Calculated properties

We ran r²SCAN on HgPb4 in R-3m and found that its density is 11.33 g/cm^3, its formation energy ΔEcp relative to the most competing phases is 18 meV atom⁻¹, its crystal binding energy relative to isolated atoms is 2.32 eV/atom and its total DOS at the Fermi energy is 0.52 per eV per atom. Experiment gives Hg0.2Pb0.8 (fcc solid solution, Fm-3m) a density of 11.8 g/cm³ (X-ray density).

When tetragonal Al3CuAs2Te2 in P-4m2 is calculated with r²SCAN+rVV10, the density is 4.60 g/cm^3, the formation energy ΔEcp relative to the most competing phases is 14 meV atom⁻¹ and the crystal binding energy relative to isolated atoms is 3.80 eV/atom.

We ran r²SCAN on monoclinic Ir2Mg3Y4 in P2/m and found that its density is 5.99 g/cm^3, its formation energy ΔEcp relative to the most competing phases is 42 meV atom⁻¹, its crystal binding energy relative to isolated atoms is 4.47 eV/atom and its total DOS at the Fermi energy is 0.71 per eV per atom.

We ran r²SCAN+rVV10 on monoclinic InSbSe in C2/m and found that its density is 6.15 g/cm^3, its formation energy ΔEcp relative to the most competing phases is 87 meV atom⁻¹, its crystal binding energy relative to isolated atoms is 3.06 eV/atom and its total DOS at the Fermi energy is 0.28 per eV per atom.

We ran r²SCAN+rVV10 on scheelite-type ZnCaF4 and found that its density is 4.03 g/cm^3, its formation energy ΔEcp relative to the most competing phases is 14 meV atom⁻¹ and its crystal binding energy relative to isolated atoms is 4.68 eV/atom.

We ran r²SCAN on brownmillerite In2Ba2O5 and found that its density is 6.33 g/cm^3, its formation energy ΔEcp relative to the most competing phases is 1 meV atom⁻¹ and its crystal binding energy relative to isolated atoms is 4.88 eV/atom.

We ran r²SCAN+U on Cu2Fe2Ge4O13 in P21/m and found that its density is 4.88 g/cm^3 and its formation energy ΔEcp relative to the most competing phases is 27 meV atom⁻¹.

We ran r²SCAN on tetragonal Rh3LaP in P4mm and found that its density is 9.17 g/cm^3, its formation energy ΔEcp relative to the most competing phases is -45 meV atom⁻¹, its crystal binding energy relative to isolated atoms is 5.74 eV/atom and its total DOS at the Fermi energy is 0.55 per eV per atom.

We ran r²SCAN on monoclinic LaAsP4 in P21/m and found that its density is 4.05 g/cm^3, its formation energy ΔEcp relative to the most competing phases is 4 meV atom⁻¹ and its crystal binding energy relative to isolated atoms is 4.06 eV/atom.

We ran r²SCAN+rVV10 on SrNi2Si in Pmmn and found that its density is 5.34 g/cm^3, its formation energy ΔEcp relative to the most competing phases is -46 meV atom⁻¹, its crystal binding energy relative to isolated atoms is 4.64 eV/atom and its total DOS at the Fermi energy is 0.31 per eV per atom.

We ran r²SCAN+rVV10 on PbZrO4 in I41/a and found that its density is 8.31 g/cm^3, its formation energy ΔEcp relative to the most competing phases is 38 meV atom⁻¹ and its crystal binding energy relative to isolated atoms is 5.76 eV/atom.

We ran r²SCAN on hexagonal LuCsS2 in P63/mmc and found that its density is 5.56 g/cm^3, its formation energy ΔEcp relative to the most competing phases is -67 meV atom⁻¹ and its crystal binding energy relative to isolated atoms is 4.82 eV/atom.

We ran r²SCAN on AgCuHgSnTe4 in I-4 and found that its density is 6.48 g/cm^3, its formation energy ΔEcp relative to the most competing phases is -2 meV atom⁻¹ and its crystal binding energy relative to isolated atoms is 2.63 eV/atom.

We ran r²SCAN on Rb2BaOsO6 in R-3 and found that its density is 5.60 g/cm^3, its formation energy ΔEcp relative to the most competing phases is 4 meV atom⁻¹ and its crystal binding energy relative to isolated atoms is 4.66 eV/atom.

We ran r²SCAN on cubic Pb7Cd in Fm-3m and found that its density is 10.74 g/cm^3, its formation energy ΔEcp relative to the most competing phases is 27 meV atom⁻¹, its crystal binding energy relative to isolated atoms is 2.57 eV/atom and its total DOS at the Fermi energy is 0.40 per eV per atom.

When tetragonal AlInAg2Te4 in I-4 is calculated with r²SCAN+rVV10, the density is 5.66 g/cm^3, the formation energy ΔEcp relative to the most competing phases is 0 meV atom⁻¹ and the crystal binding energy relative to isolated atoms is 3.20 eV/atom.

We ran r²SCAN on rhombohedral AlScZn3O6 in R3m and found that its density is 4.92 g/cm^3, its formation energy ΔEcp relative to the most competing phases is 38 meV atom⁻¹ and its crystal binding energy relative to isolated atoms is 5.13 eV/atom.

We ran r²SCAN on orthorhombic Ni3MgSi2 in Imm2 and found that its density is 5.52 g/cm^3, its formation energy ΔEcp relative to the most competing phases is 16 meV atom⁻¹, its crystal binding energy relative to isolated atoms is 4.65 eV/atom and its total DOS at the Fermi energy is 0.27 per eV per atom.

We ran r²SCAN+rVV10 on orthorhombic GaNaK2As2 in Ibam and found that its density is 3.32 g/cm^3, its formation energy ΔEcp relative to the most competing phases is -48 meV atom⁻¹ and its crystal binding energy relative to isolated atoms is 2.67 eV/atom. In experiments on it, the density is 3.25 g/cm³ (X-ray density).

We ran r²SCAN on CuZn2F5 in Cmcm and found that its density is 4.95 g/cm^3, its formation energy ΔEcp relative to the most competing phases is 163 meV atom⁻¹ and its crystal binding energy relative to isolated atoms is 3.53 eV/atom.

We ran HSE on monoclinic MoHfSb4 in Cm and found that its density is 9.30 g/cm^3 and its formation energy ΔEcp relative to the most competing phases is -5 meV atom⁻¹.

When hexagonal Ni2Co3Pr in P6/mmm is calculated with r²SCAN, the density is 8.42 g/cm^3, the formation energy ΔEcp relative to the most competing phases is 79 meV atom⁻¹ and the total DOS at the Fermi energy is 0.90 per eV per atom.

When tetragonal MgAg2GeO4 in I-4 is calculated with r²SCAN+rVV10, the density is 5.77 g/cm^3, the formation energy ΔEcp relative to the most competing phases is 57 meV atom⁻¹ and the crystal binding energy relative to isolated atoms is 4.46 eV/atom.

We ran r²SCAN on wurtzite MgSe in P63mc and found that its density is 3.26 g/cm^3, its formation energy ΔEcp relative to the most competing phases is -728 meV atom⁻¹ and its crystal binding energy relative to isolated atoms is 3.59 eV/atom. Experiment gives MgSe (phase not stated) a density of 4.268 g/cm³ and a cohesive energy of 662 kJ/mol (heats of formation).